Task: estimate the HSE result for hexagonal pentatitanium trisilicide (remark: not checked against measurements; this method has a lower state, which isn't used).
Answer: combined area of the spin-up and spin-down Fermi surfaces 12.9 Å⁻², mean Fermi velocity vF 3.90 ×10⁵ m/s and N(EF) 0.323 states/(eV atom)

Task: estimate the TASK result for tetragonal ScCu2Si2 (I4/mmm) (remark: not checked against measurements).
Answer: combined area of the spin-up and spin-down Fermi surfaces 16.6 Å⁻², mean Fermi velocity vF 8.33 ×10⁵ m/s and N(EF) 0.187 states/(eV atom)

Task: estimate the LAK result for tetragonal calcium nickel nitride (P42/mmc) (remark: not checked against measurements).
Answer: combined area of the spin-up and spin-down Fermi surfaces 22.0 Å⁻², mean Fermi velocity vF 4.66 ×10⁵ m/s and N(EF) 0.430 states/(eV atom)

Q: What does r²SCAN give for beta-LiAg (Pm-3m) (remark: not checked against measurements)?
A: The combined area of the spin-up and spin-down Fermi surfaces is 31.5 Å⁻², the mean Fermi velocity vF is 11.9 ×10⁵ m/s and the N(EF) is 0.274 states/(eV atom).

Task: estimate the GGA-PBEsol result for hexagonal CaNi2Si (P63/mmc) (remark: not checked against measurements).
Answer: combined area of the spin-up and spin-down Fermi surfaces 31.8 Å⁻², mean Fermi velocity vF 6.15 ×10⁵ m/s and N(EF) 0.569 states/(eV atom)

Q: What does GGA-PBEsol give for L12 VIr3 (remark: not checked against measurements)?
A: The combined area of the spin-up and spin-down Fermi surfaces is 29.9 Å⁻², the mean Fermi velocity vF is 6.47 ×10⁵ m/s and the N(EF) is 0.479 states/(eV atom).

Q: What does RPBE give for ThCr2Si2-type YIr2Si2 (remark: not checked against measurements)?
A: The combined area of the spin-up and spin-down Fermi surfaces is 18.1 Å⁻², the mean Fermi velocity vF is 6.32 ×10⁵ m/s and the N(EF) is 0.421 states/(eV atom).